First-principles data

| Crystal | Symmetry | Case | Method | Vacuum work function [eV] |
|---|---|---|---|---|
| MnAu3 | - | (100) film, about 8 Å thick | HSE12s | 4.56 |
| (010) Y₂Fe₂CSn₂ surface | C2/m | t_film = 4.1 Å | GGA-PBEsol | 4.13 |